1. a-SiO₂ (4.1 OH/nm²), reaction [C4H10O3P]* + Ru(dmbd)(CO)3 → [C4H10O3P]Ru(dmbd)(CO)2* + CO (Ru(dmbd)(CO)3 = tricarbonyl(2,3-dimethylbutadiene)ruthenium) at a full inhibitor layer of butylphosphonic acid (bound by BuPO3H2 + OH* → PC4H10O3* + H2O; 3.4 per nm²), less one molecule per cell,, 1.45 nm² cell, gas at 10 Pa: transition-state theory on optB88-vdW//r2SCAN+rVV10 (remark: not checked against measurements; one patch of a glass that a learned potential made; the reference layer relaxed to a lower form; the slab has a lower form; with estimated vibrations) Arrhenius desorption energy E_des of the gaseous product, T = 250 °C 0.25 eV, lg(k_des/s⁻¹) for gaseous product desorption, T = 250 °C 10.7